| Formula | Case | Method | Remark | Result |
|---|---|---|---|---|
| MnSeTe | two-dimensional (2D) nanosheet | r²SCAN+rVV10 | - | density of states N(E) averaged over approximately EF ± 0.2 eV 0.337 states/eV per atom; near-EF spin polarization 75.44 %; max. atomic spin moment ms 3.473 μB |
| Ni3GeTe2 | sheet, two layers, turned 180°, Te over Ge | LDA | - | density of states N(E) averaged over approximately EF ± 0.2 eV 0.584 states/eV per atom; binding energy per unit area between the two layers 0.396 J/m² |
| InSb2Te4 | two-dimensional (2D) nanosheet, bilayer, parallel stacking, Te over Sb | optPBE-vdW | doubtful | density of states N(E) averaged over approximately EF ± 0.2 eV 0.538 states/eV per atom |
| PbSnSe2 | two-dimensional (2D) nanosheet, bilayer, parallel stacking, Pb over Sn | HSE06 | - | density of states N(E) averaged over approximately EF ± 0.2 eV 0.248 states/eV per atom |
| cobalt monoselenide (CoSe) | two-dimensional (2D) nanosheet, parallel-stacked bilayer with Se in the hollow position | optB86b-vdW | - | density of states N(E) averaged over approximately EF ± 0.2 eV 0.932 states/eV per atom |
| Mn2SSe2 | two-dimensional (2D) nanosheet, bilayer, parallel stacking, Se over Se | SOGGA | - | density of states N(E) averaged over approximately EF ± 0.2 eV 0.456 states/eV per atom; near-EF spin polarization 30.23 %; max. atomic spin moment ms 3.733 μB |
| iron dichloride (FeCl2) | two-dimensional (2D) nanosheet, 2L, θ = 180°, Cl atop Cl | r²SCAN+rVV10 | - | density of states N(E) averaged over approximately EF ± 0.2 eV 0.716 states/eV per atom; near-EF spin polarization -100 %; max. atomic spin moment ms 3.610 μB; binding energy per unit area between the two layers 0.140 J/m² |
| SnZnS2 | two-dimensional (2D) nanosheet, double layer, 180° relative rotation, S facing a hollow of the other layer | HSE06 | - | density of states N(E) averaged over approximately EF ± 0.2 eV 0.211 states/eV per atom |
| NbSeTe | sheet, two layers, turned 180°, Se over a hollow | r²SCAN+rVV10 | - | density of states N(E) averaged over approximately EF ± 0.2 eV 0.967 states/eV per atom |
| Co2AsTe2 | sheet, two layers, parallel, Te over Te | rVV10 | - | density of states N(E) averaged over approximately EF ± 0.2 eV 0.603 states/eV per atom; binding energy per unit area between the two layers 0.361 J/m² |